DFT results

Crystal & Space group & Case & Functional & Remark & Result \\
\hline
BRh$_{2}$ & Pnma, #62 & (010) face, thickness t = 3.8 Å & DFT (r2SCAN) & - & mean distance to the nearest neighbour 2.041 Å; distance between the film's outermost nuclei 1.965 Å; shortest distance between two atoms 2.041 Å \\
monoclinic Mo2 Re1 S5 Te1 & Cm & two-dimensional crystal, 1 ML & r2SCAN+D3(BJ) & - & mean distance to the nearest neighbour 2.412 Å; height between the outermost atoms 3.454 Å; lattice constant a 3.213 Å; lattice constant b 17.02 Å \\
BaVF6 & R-3m & (11-20) surface, 3.7 Å film & hybrid DFT (HSE06) & - & mean distance to the nearest neighbour 1.943 Å; distance between the film's outermost nuclei 2.546 Å; shortest distance between two atoms 1.826 Å \\
Mo$_{6}$TaW$_{5}$ & Immm, #71 & (001) face, thickness t = 13.4 Å & DFT (r2SCAN) & - & mean distance to the nearest neighbour 2.692 Å; distance between the film's outermost nuclei 11.18 Å; shortest distance between two atoms 2.636 Å \\
AuBa$_{2}$La & P4mm, #99 & (110) face, thickness t = 5.5 Å & DFT (r2SCAN) & - & mean distance to the nearest neighbour 3.362 Å; distance between the film's outermost nuclei 3.208 Å; shortest distance between two atoms 2.872 Å \\
OSc$_{6}$Sn$_{2}$ & P$\bar{3}$m1, #164 & (0001) face, thickness t = 15.3 Å & DFT (r2SCAN) & - & mean distance to the nearest neighbour 2.426 Å; distance between the film's outermost nuclei 13.01 Å; shortest distance between two atoms 2.208 Å \\
CoIn$_{2}$NiSb$_{2}$ & R3m, #160 & (11$\bar{2}$0) face, thickness t = 8.7 Å & DFT (r2SCAN) & - & mean distance to the nearest neighbour 2.599 Å; distance between the film's outermost nuclei 6.786 Å; shortest distance between two atoms 2.522 Å \\
AuBaGe$_{2}$ & Cmcm, #63 & (001) face, thickness t = 6.7 Å & DFT (r2SCAN) & - & mean distance to the nearest neighbour 2.771 Å; distance between the film's outermost nuclei 4.815 Å; shortest distance between two atoms 2.482 Å \\
AgAuSb & F$\bar{4}$3m, #216 & (110) face, thickness t = 18.2 Å & DFT (r2SCAN) & - & mean distance to the nearest neighbour 2.749 Å; distance between the film's outermost nuclei 16.77 Å; shortest distance between two atoms 2.669 Å \\
MoO$_{8}$VW$_{2}$ & Cmmm, #65 & (010) face, thickness t = 6.8 Å & DFT (r2SCAN) & doubtful & mean distance to the nearest neighbour 1.926 Å; distance between the film's outermost nuclei 6.821 Å; shortest distance between two atoms 1.859 Å \\
AgSe$_{2}$Y & P2$_{1}$2$_{1}$2$_{1}$, #19 & (001) face, thickness t = 6.8 Å & hybrid DFT (HSE06) & - & mean distance to the nearest neighbour 2.567 Å; distance between the film's outermost nuclei 6.446 Å; shortest distance between two atoms 2.484 Å \\
Pd$_{6}$Pt$_{2}$V & Fmmm, #69 & (100) face, thickness t = 7.7 Å & DFT (r2SCAN) & - & mean distance to the nearest neighbour 2.564 Å; distance between the film's outermost nuclei 5.922 Å; shortest distance between two atoms 2.493 Å \\
Co$_{3}$SnTa$_{2}$ & P6$_{3}$/mmc, #194 & (10$\bar{1}$0) face, thickness t = 12.9 Å & DFT (r2SCAN) & - & mean distance to the nearest neighbour 2.440 Å; distance between the film's outermost nuclei 11.68 Å; shortest distance between two atoms 2.116 Å \\
HfS$_{6}$Zr$_{2}$ & R$\bar{3}$, #148 & freestanding sheet, N = 2 layers & HSE06+D3 & - & mean distance to the nearest neighbour 2.540 Å; height between the outermost atoms 8.936 Å; mean spacing of the layers 6.062 Å \\
O$_{4}$SrTe & Pbcn, #60 & (100) face, thickness t = 8.4 Å & hybrid DFT (HSE06) & - & mean distance to the nearest neighbour 1.966 Å; distance between the film's outermost nuclei 7.785 Å; shortest distance between two atoms 1.835 Å \\
In2TeSe & P-3m1 & sheet, 2 layers & HSE06+D3 & - & mean distance to the nearest neighbour 2.739 Å; height between the outermost atoms 14.36 Å; mean spacing of the layers 9.091 Å \\
RhGaSb & F-43m & (110) surface, 10.8 Å film & DFT (r2SCAN) & - & mean distance to the nearest neighbour 2.586 Å; distance between the film's outermost nuclei 9.007 Å; shortest distance between two atoms 2.481 Å \\
GeLaNRu$_{2}$ & Cmcm, #63 & (100) face, thickness t = 3.9 Å & DFT (r2SCAN) & - & mean distance to the nearest neighbour 2.131 Å; distance between the film's outermost nuclei 2.493 Å; shortest distance between two atoms 1.830 Å \\
CdAt2 & R-3m & sheet, 2 layers & HSE06+D3 & - & mean distance to the nearest neighbour 3.087 Å; height between the outermost atoms 10.82 Å; mean spacing of the layers 7.249 Å \\
AsIrZr & Imm2, #44 & (100) face, thickness t = 4.1 Å & DFT (r2SCAN) & - & mean distance to the nearest neighbour 2.556 Å; distance between the film's outermost nuclei 2.732 Å; shortest distance between two atoms 2.480 Å \\
Cd$_{2}$MgSe$_{5}$Sn$_{2}$ & R3m, #160 & (11$\bar{2}$0) face, thickness t = 6.1 Å & DFT (PBEsol) & - & mean distance to the nearest neighbour 2.640 Å; distance between the film's outermost nuclei 4.411 Å; shortest distance between two atoms 2.543 Å \\
AuLaSn & F$\bar{4}$3m, #216 & (110) face, thickness t = 12.2 Å & DFT (r2SCAN) & - & mean distance to the nearest neighbour 2.939 Å; distance between the film's outermost nuclei 10.01 Å; shortest distance between two atoms 2.862 Å \\
NiAlNO & P4/nmm & (101) surface, 6.3 Å film & DFT (r2SCAN) & - & mean distance to the nearest neighbour 1.851 Å; distance between the film's outermost nuclei 4.347 Å; shortest distance between two atoms 1.831 Å \\
Pd$_{5}$Sn & R32, #155 & (10$\bar{1}$0) face, thickness t = 4.2 Å & DFT (r2SCAN) & - & mean distance to the nearest neighbour 2.675 Å; distance between the film's outermost nuclei 2.683 Å; shortest distance between two atoms 2.600 Å \\